DFT results

TaNbAsP (space group Imm2)
functional: PBEsol
cell length a: 3.346 angstrom
b-axis length: 3.405 angstrom
c-axis length: 11.44 angstrom
theoretical density: 9.675 g/cm³
average nearest-neighbor distance: 2.538 angstrom
minimum atomic pair distance r_min: 2.511 angstrom

Ta₅Si₃ (space group Fmmm)
functional: PBEsol
cell length a: 9.198 angstrom
b-axis length: 9.200 angstrom
c-axis length: 11.82 angstrom

Sb₂SSeTe (space group P1̄), substitutional P on the S site, 1 out of 6
functional: PBEsol
cell length a: 4.024 angstrom
b-axis length: 6.985 angstrom
c-axis length: 10.12 angstrom
average distance from the dopant site to its 3 nearest neighbors: 2.627 angstrom
change in average atomic volume: -1.955 %

tetragonal FeS
functional: rVV10
cell length a: 3.614 angstrom
c-axis length: 5.024 angstrom
lab value: a = 3.675, c = 5.03 Å (mackinawite, sulfur-deficient FeS1-x, x 0.04-0.07)

FeOCl (space group P2/c)
functional: rVV10
cell length a: 3.410 angstrom
b-axis length: 7.798 angstrom
c-axis length: 4.958 angstrom

ScInAl2N4 (space group P3m1)
functional: r2SCAN
cell length a: 3.310 angstrom
c-axis length: 10.69 angstrom

rock salt NbC
functional: PBEsol
cell length a: 4.450 angstrom
theoretical density: 7.909 g/cm³
average nearest-neighbor distance: 2.225 angstrom
minimum atomic pair distance r_min: 2.225 angstrom
lab value: a = 4.46 Å (fcc, pyrolytic deposit), density = 7.85 g/cm³ (face-centred cubic, theoretical density)

NaCrS2 (space group P-3m1)
functional: PBEsol
cell length a: 3.521 angstrom
c-axis length: 6.518 angstrom
theoretical density: 3.301 g/cm³
average nearest-neighbor distance: 2.510 angstrom
minimum atomic pair distance r_min: 2.400 angstrom
lab value: NaCrS2 (caswellsilverite, R-3m): density = 3.3 g/cm³ (calculated from cell, X-ray)